## Pu3Ga (Pm-3m)
PBEsol+SOC results
remark: not the ground state
DOS within ~0.2 eV of EF: 3.208 states/eV per atom
largest on-site spin moment: 4.597 Bohr magnetons
highest atom-resolved orbital moment mL in absolute value: 1.993 Bohr magnetons